Calculated properties

HSE gives CsK2As [#225] a theoretical band-gap energy of 1.46 eV.

r2SCAN+rVV10 gives La3CuO5Cl [#129] a mean atomic volume of 15.7 Å³ per atom.

r²SCAN predicts that CeNiGa2 [#65] has a largest atomic magnetic moment of 0.86 μ_B and a magnitude of the spin polarisation P at the Fermi energy of 30 %.

r2SCAN+U gives Gd3FeO6 [#36] a ΔEf of -3.30 eV per atom.

r²SCAN gives Zr5FeSn2 [#140] a ΔEf of -0.43 eV per atom.

r2SCAN+U predicts that CsVTeO6 [Imma] has a total magnetic moment per atom of 0.00 μ_B/atom.

r²SCAN gives Sr2MnRhO6 [Cmc21] a ΔEf of -2.21 eV per atom.

r²SCAN predicts that CaB6 (calcium hexaboride) [#221] (ISPIN = 1) has a rigidity modulus of 92 GPa and a modulus of elasticity of 231 GPa. Experiment gives CaB6 (Pm-3m) a Young's modulus of 451 GPa (298 K).

r2SCAN+U predicts that Fe(SeO4)(OH) [#9] has a mean atomic volume of 11.5 Å³ per atom.

HSE predicts that K2TiF6 (potassium hexafluorotitanate) [#225] has a theoretical lowest direct bandgap of 7.41 eV, a calculated density of 2.65 g/cm^3 and a decomposition energy (negative if stable) of 29 meV per atom. As measured, K2TiF6 (trigonal, P-3m1) has a density of 3.012 g/cm³.

r2SCAN+rVV10 predicts that CsAg4BaTe4 [#123] has a total magnetic moment per atom of 0.00 μ_B/atom.

r2SCAN+rVV10 predicts that BaIn2As2 [#10] has an exothermicity of the O2 uptake reaction of 6.33 eV per molecule and a first-step O2 uptake by mass of 1.4 %.

r²SCAN predicts that Fr5Cu4O7(O2) [#1] (remark: the magnetic order is undecided) has a total magnetic moment per atom of 0.06 μ_B/atom.

r²SCAN predicts that BaCa(CO3)2 [P21/m] has a calculated density of 3.70 g/cm^3, a decomposition energy (negative if stable) of -3 meV per atom and a cohesive energy per atom of 6.08 eV per atom. Experimentally, it has a density of 3.72 g/cm³ (barytocalcite, X-ray density, X-ray cell).

r2SCAN+rVV10 gives BaCuSi2O6 [I4/mmm] a rigidity modulus of 33 GPa and a modulus of elasticity of 89 GPa.

r²SCAN predicts that Tl3NbS4 [#217] has a ΔEf of -0.80 eV per atom.